Pt2CuAl (space group P4/mmm), Ca substituting for Pt, 1 in 16 by DFT-r2SCAN -> substitution energy E_sub 1.94 eV
PdCuF6 (space group R-3), Au substituting for Cu, 1 in 4 by BEEF-vdW (remark: doubtful: it includes the strain energy of another functional's geometry) -> substitution energy E_sub 2.50 eV
RuIr (space group I4_1/amd), Au_Ir center, on 1 of 16 sublattice sites by BEEF-vdW (remark: doubtful) -> substitution energy E_sub 1.36 eV
Sc5Ru4Rh (space group P4/mmm), Zr_Sc center (site 2 of 3), on 1 of 20 sublattice sites by SevenNet-0 (machine-learned potential) -> substitution energy E_sub -0.32 eV
Nb5Si4 (space group P6_3/mcm), Ge_Si center (8-fold site), on 1 of 16 sublattice sites by SG4 -> substitution energy E_sub 0.66 eV
Mg7In2Ga2 (space group C2/m), Cd_In center, on 1 of 6 sublattice sites by PET-OMAD-S (machine-learned potential) -> substitution energy E_sub -0.01 eV
Ba3Hf2InO9 (space group P-3m1), Ca_Ba center (site 1 of 2), on 1 of 6 sublattice sites by rev-vdW-DF2 (remark: doubtful: it includes the strain energy of another functional's geometry) -> substitution energy E_sub 0.73 eV
Mg2Mo3O8 (space group P63mc), Sn substituting for Mg (6-fold site), 1 in 4 by DFT-PBEsol (remark: doubtful: a label or description may not fit the structure that was computed) -> substitution energy E_sub 3.48 eV
wurtz-stannite Cu2HgSiS4, Zr_Hg center, on 1 of 4 sublattice sites by DFT-r2SCAN -> substitution energy E_sub -1.69 eV
Cd3Zn5Te8 (space group Cm), Sb_Te center (site 6 of 8), on 1 of 24 sublattice sites by PET-OMat-S (machine-learned potential) -> substitution energy E_sub 1.37 eV
Ni9InSb2 (space group P4/mmm), Sn_In center, on 1 of 4 sublattice sites by r2SCAN+SOC (remark: doubtful: it includes the strain energy of another functional's geometry) -> substitution energy E_sub -0.19 eV
AuIn2 (space group Fm-3m), Bi_In center, on 1 of 16 sublattice sites by SevenNet-0 (machine-learned potential) -> substitution energy E_sub 0.36 eV
Ti2InN MAX phase, Sn_In center, on 1 of 8 sublattice sites by PET-OMAD-S (machine-learned potential) -> substitution energy E_sub -0.14 eV
Mo3SnS4Se4 (space group P3m1), P substituting for S (site 2 of 4), 1 in 12 by DFT-r2SCAN (remark: doubtful: it includes the strain energy of another functional's geometry) -> substitution energy E_sub 1.44 eV
Nb5Te4 (space group I4/m), Bi_Nb center (12-fold site), on 1 of 15 sublattice sites by DFT-PBEsol -> substitution energy E_sub 2.75 eV
SbS2 (space group C2/m), Te substituting for Sb (site 2 of 2), 1 in 12 by GAM (remark: doubtful: it includes the strain energy of another functional's geometry) -> substitution energy E_sub 1.85 eV
Sr3MgP (space group Pm-3m), Se_P center, on 1 of 8 sublattice sites by DFT-r2SCAN (remark: doubtful) -> substitution energy E_sub -1.30 eV
Sc4IrBi2 (space group C2/c), Pt substituting for Ir, 1 in 4 by DFT-r2SCAN -> substitution energy E_sub -0.46 eV
Sn2Si5 (space group C2/m), Bi_Si center (site 2 of 5), on 1 of 30 sublattice sites by DFT-r2SCAN -> substitution energy E_sub 0.71 eV
Mn5Si3-type Y5Si3, Al_Si center, on 1 of 12 sublattice sites by DFT-PBEsol -> substitution energy E_sub 1.36 eV
chalcopyrite copper gallium telluride, Pd_Ga center, on 1 of 10 sublattice sites by TM (remark: doubtful: it includes the strain energy of another functional's geometry) -> substitution energy E_sub 1.16 eV
CrWCN (space group P3m1), P substituting for N, 1 in 9 by DFT-HSE06 -> substitution energy E_sub 1.45 eV
niobium trisulfide-I, W_Nb center (site 2 of 2), on 1 of 8 sublattice sites by r2SCAN+D3(BJ)+SOC (remark: doubtful: it includes the strain energy of another functional's geometry) -> substitution energy E_sub 2.58 eV
digallium pentatelluride (Ga2Te5) (space group I4/m), Ta_Ga center, on 1 of 8 sublattice sites by SCAN+rVV10 (remark: doubtful: it includes the strain energy of another functional's geometry) -> substitution energy E_sub 2.11 eV
Ag2Cu (space group P-3m1), Cd substituting for Ag (site 1 of 3), 1 in 24 by DFT-r2SCAN -> substitution energy E_sub -0.19 eV
Sb2AsSe2 (space group C2/m), Bi_Sb center (3-fold site), on 1 of 12 sublattice sites by HSE06+D3(BJ) (remark: doubtful: it includes the strain energy of another functional's geometry) -> substitution energy E_sub -0.16 eV
ScPd2Cu (space group P4/mmm), Ag substituting for Cu, 1 in 8 by r2SCAN+rVV10 -> substitution energy E_sub 0.15 eV
HfCoGe (space group P4/nmm), Si substituting for Ge, 1 in 8 by DFT-PBEsol -> substitution energy E_sub -0.54 eV
Fr2CrSe2 (space group Ibam), Bi_Cr center, on 1 of 6 sublattice sites by DFT-r2SCAN (remark: doubtful: it includes the strain energy of another functional's geometry) -> substitution energy E_sub 1.39 eV
Be4CoAl (space group F-43m), Ni_Co center, on 1 of 8 sublattice sites by DFT (LDA) (remark: doubtful: it includes the strain energy of another functional's geometry) -> substitution energy E_sub 0.49 eV
rock-salt CrN (space group Fm-3m), As substituting for Cr, 1 in 16 by MACE-MPA-0 (machine-learned potential) (remark: not the ground state) -> substitution energy E_sub 3.36 eV
Mo3Te4 (space group R-3), Cr substituting for Mo, 1 in 12 by DFT-r2SCAN -> substitution energy E_sub 0.70 eV